Task: estimate the HISS result for Se on the Si site (Se_Si) in zinc-blende Si0.5Ge0.5 (alloy with ordered site occupancy, spin-only moment 1 μ_B at charge state +1, 0 μ_B at charge state 0) (remark: this method missed its lab check).
Answer: (1+/0) defect level above the top of the valence band 1.04 eV and (1+/0) defect level below the bottom of the conduction band 0.31 eV

Q: What does DD-RSH-CAM + a hydrogenic model with r²SCAN's band mass give for P on In's site in wurtzite InN in P63mc (remark: an unsure finite-size correction; this method missed its lab check)?
A: The (2+/1+) defect level above the top of the valence band is 0.66 eV, the (2+/1+) defect level below the bottom of the conduction band is 0.02 eV, the (1+/0) defect level above the top of the valence band is 0.68 eV and the (1+/0) defect level below the bottom of the conduction band is 0.00 eV.

Task: estimate the DD-RSH-CAM result for C in an interstitial position (C_i) in Y3Al5O12 garnet (remark: a lower state may be missing; the host's gap may be too wide; this method missed its lab check).
Answer: (4+/2+) defect level above the top of the valence band 4.16 eV, (4+/2+) defect level below the bottom of the conduction band 3.93 eV, (2+/1+) defect level above the top of the valence band 4.74 eV, (2+/1+) defect level below the bottom of the conduction band 3.35 eV, (1+/0) defect level above the top of the valence band 5.32 eV and (1+/0) defect level below the bottom of the conduction band 2.77 eV

Task: estimate the r2SCAN meta-GGA result for an extra Zn atom in amorphous Al2SiO5 (mean over cells' lowest sites) (remark: not checked against measurements; a learned potential made the glass).
Answer: (2+/0) defect level above the top of the valence band 2.79 eV

Task: estimate the DD-r²SCAN result for Na on Hf's site in monoclinic HfO2 in P21/c (net spin 1 μB at charge 0 and 0 μB at charge -1, in a metastable form at charge -1).
Answer: (0/1-) defect level above the top of the valence band 1.98 eV and (0/1-) defect level below the bottom of the conduction band 4.60 eV

Q: What does DD-RSH-CAM give for Gd on the Al site (Gd_Al) in sapphire (Al2O3) (remark: the host's gap may be too wide; the carriers may be the host's own; 4f levels left out)?
A: The (0/2-) defect level above the top of the valence band is 9.56 eV and the (0/2-) defect level below the bottom of the conduction band is 0.42 eV.

Task: estimate the HSE06 + a hydrogenic model with r²SCAN's band mass result for Li on the Ge site (Li_Ge) in rhombohedral GeTe (remark: spin-orbit coupling matters here, and is left out; this method missed its lab check).
Answer: (0/1-) defect level above the top of the valence band 0.00 eV and (0/1-) defect level below the bottom of the conduction band 0.73 eV

Q: What does HSE06 hybrid DFT give for H on the O site (H_O) in cubic Y2O3 in No. 206 (remark: the host's gap may be too narrow; this method missed its lab check)?
A: The (1+/1-) defect level above the top of the valence band is 4.92 eV and the (1+/1-) defect level below the bottom of the conduction band is 0.73 eV.

Q: What does r²SCAN with HSE06 band edges + a polaron self-interaction correction give for F on the O site (F_O) in ZrO2 in No. 29 (substitutional site 4a, first coordination shell 3 × Zr and 1 × O, average site-to-neighbour distance 2.23 Å) (remark: the host's gap may be too narrow; this method missed its lab check)?
A: The (1+/0) defect level above the top of the valence band is 4.92 eV and the (1+/0) defect level below the bottom of the conduction band is 0.58 eV.

Q: What does r2SCAN meta-GGA give for interstitial Ni in wurtzite GaN in P63mc (in its lowest form at each charge) (remark: not checked against measurements)?
A: The (1+/0) defect level above the top of the valence band is 1.47 eV, the linear pressure coefficient of ε(+1/0) − E_VBM is 7 meV/GPa and the pressure coefficient of EC − ε(+1/0) is 29 meV/GPa.

Task: estimate the r2SCAN meta-GGA result for interstitial Zr in diamond cubic Si in Fd-3m (in its lowest form at each charge) (remark: the spin is unsure).
Answer: (1+/0) defect level above the top of the valence band 0.56 eV, linear pressure coefficient of ε(+1/0) − E_VBM -17 meV/GPa and pressure coefficient of EC − ε(+1/0) -1 meV/GPa
As measured, Si (Fd-3m) has a defect level below the conduction band of 0.42 eV (single crystal, for Zr, donor, interstitial, DLTS).

Task: estimate the HSE06 hybrid DFT result for Co interstitial inside the layer of free-standing monolayer 2H-MoTe2 (remark: such values missed their lab check).
Answer: (0/1-) defect level above the top of the valence band 1.31 eV, (0/1-) defect level below the bottom of the conduction band 0.26 eV and vacuum-aligned ε(0/-1) -3.90 eV